| formula | symmetry | case | functional | remark | result |
|---|---|---|---|---|---|
| monoclinic HfO2 | P21/c | Pd on Hf's site, net spin 1 μB at charge +1 and 0 μB at charge 0 | HSE | the host itself traps this carrier about as well | transition level above valence band (+1/0) 0.51 eV; transition level below conduction band (+1/0) 5.21 eV |
| one Ar atom on free-standing graphene with a divacancy whose 4 rim atoms are replaced by O | - | in its physisorption well | r²SCAN+rVV10 | - | distance from the sheet's mid-plane 2.79 Å; lateral distance from the defect's centre 0.05 Å; Bader charge of Ar 0.00 e; shortest distance from the guest Ar to the sheet's O 3.36 Å; shortest distance from the guest Ar to the sheet's C 3.75 Å; largest displacement of an atom of the sheet 0.02 Å |
| otherwise H-saturated Si(001)(2×1) | - | reaction Si2H6(g) → SiH3* + SiH3* (dissociative adsorption; SiH3 goes to the P atom and SiH3 to the Si atom) at the two atoms of one dimer (bare Si and bare P), slab model with a 2.36 nm² lateral cell | RPBE//r²SCAN+rVV10 | not checked against measurements | adsorption energy before reaction (negative if bound) 0.36 eV; reaction energy (from the separated reactants to the product) -0.08 eV |
| the reaction SiHCH3* → CH3* + SiH* on Ni/Si-terminated NiSi(111) | - | - | harmonic transition-state theory on optB88-vdW//rev-vdW-DF2 | the same calculation in rev-vdW-DF2 missed its lab check on barriers | log10 of the forward rate constant in s⁻¹ (200 °C) 1.1; log10 of the forward rate constant in s⁻¹ (300 °C) 3.1; log10 of the forward rate constant in s⁻¹ (400 °C) 4.4; log10 of the backward rate constant in s⁻¹ (300 °C, per site at unit coverages) -3.9 |